Computed values

Task: estimate the DFT (r2SCAN) result for NbNi (space group Cmcm).
Answer: density of states within about 0.2 eV of the Fermi level 1.033 states/eV per atom, mean Fermi velocity 2.752 10⁵ m/s, Drude plasma energy (mean over directions) 4.335 eV and resistivity times mean free path, ρλ (mean over directions) 8.275 10⁻¹⁶ Ω m²

Task: estimate the DFT (r2SCAN) result for ordered Rb$_{0.25}$K$_{0.5}$Na$_{0.25}$Br (space group P2/m) (-1.5% (001) biaxial strain) (remark: without LO-TO splitting).
Answer: highest zone-center phonon frequency 152 cm⁻¹

Task: estimate the WC result for ScAl$_{2}$N$_{3}$ (space group I-4m2) ([001] axis strained uniaxially by -1%).
Answer: volume 11.7 Å³ per atom

Q: What does DFT (PBEsol) give for AgTlGeBr6 (space group P312)?
A: The bulk modulus is 17 GPa.

Q: What does DFT (r2SCAN) give for Sc3IrIn2Al3 (space group P-62m)?
A: The lattice constant a is 6.941 Å, the lattice constant c is 4.202 Å, the density is 6.038 g/cm³ and the mean distance to the nearest neighbour is 2.698 Å.

Q: What does HSE06+D3(BJ) give for SiS2 (space group P42/nmc)?
A: The computed smallest direct gap is 3.002 eV.

Q: What does SevenNet-0 (machine-learned potential) give for LiPbIrH$_{6}$ (space group F-43m)?
A: The formation energy is -0.24 eV per atom.

Q: What does hybrid DFT (HSE06) give for CsY$_{2}$TlS$_{4}$ (space group P-6m2)?
A: The volume is 27.6 Å³ per atom.

Task: estimate the PET-OMAD-S (machine-learned potential) result for MgHg2Cd2S5 (space group Imm2).
Answer: volume 24.5 Å³ per atom

Q: What does AM05 give for TiIrP (space group F-43m)?
A: The hole mass (harmonic mean over directions) is 0.489 m_e.

Q: What does DFT-LDA give for ordered BeS$_{0.5}$Se$_{0.5}$ (space group I-42d)?
A: The hole mass (harmonic mean over directions) is 0.528 m_e, the shear modulus (Hill average) is 62.18 GPa, the Young's modulus (Hill average) is 152.5 GPa, the elastic constant C11 is 152.1 GPa and the elastic constant C12 is 62.84 GPa.

Task: estimate the DFT (PBEsol) result for MgHgPb2As3P (space group P1).
Answer: formation energy 0.04 eV per atom

Q: What does DFT (r2SCAN) give for Ti$_{2}$ZnPb (space group P4/mmm) (remark: without LO-TO splitting)?
A: The highest zone-center phonon frequency is 276 cm⁻¹.

Q: What does DFT-LDA give for ordered Mg$_{0.8}$Cd$_{0.2}$Te (space group R3m)?
A: The volume is 33.2 Å³ per atom.

Task: estimate the B3PW91 result for chalcopyrite magnesium silicon arsenide (+1.5% (001) biaxial strain).
Answer: volume 23.7 Å³ per atom

Q: What does DFT (r2SCAN) give for CaCd2ZnTe4 (space group R3m)?
A: The mean electron effective mass is 0.14 electron masses.

Q: What does DFT (r2SCAN) give for ordered IrIn$_{0.5}$Ga$_{0.5}$ (space group P4/mmm)?
A: The formation energy is -0.30 eV per atom.

Task: estimate the DFT (PBEsol) result for Pb$_{2}$SnS$_{2}$Se (space group P3m1).
Answer: elastic constant C44 50.98 GPa, Poisson's ratio (Hill average) 0.265, longitudinal speed of sound in a polycrystal 3.744 km/s, transverse speed of sound in a polycrystal 2.117 km/s and elastic Debye temperature 237.1 K

Q: What does EV93 give for BaSrAuBi (space group F-43m)?
A: The hole mass (harmonic mean over directions) is 0.230 m_e.

Q: What does r2SCAN+D3(BJ) give for Sr3NF3 (space group Pm-3m)?
A: The hole mass (harmonic mean over directions) is 0.568 m_e.

Q: What does WC give for Y$_{3}$Rh$_{2}$Ag (space group P4/mmm) (+0.75% (001) biaxial strain)?
A: The mean in-plane stress, positive in tension is 0.830 GPa.

Task: estimate the DFT-LDA result for In$_{5}$As$_{2}$PSO$_{2}$ (space group Pmm2).
Answer: formation energy -0.54 eV per atom

Q: What does DFT (PBEsol) give for Pt$_{2}$Al (space group I4/mmm) (remark: without LO-TO splitting)?
A: The highest zone-center phonon frequency is 352 cm⁻¹.

Q: What does MACE-MPA-0 (machine-learned potential) give for Zr4TiNb3Ge4 (space group I-42m)?
A: The shear modulus (Hill average) is 69.83 GPa, the Young's modulus (Hill average) is 181.2 GPa, the highest zone-centre vibration of the computed cell is 266.7 cm⁻¹, the energy of mixing from ZrTiGe and ZrNbGe in the P4/nmm structure is -7.295 meV/atom, the Poisson's ratio (Hill average) is 0.297 and the longitudinal speed of sound in a polycrystal is 5.760 km/s.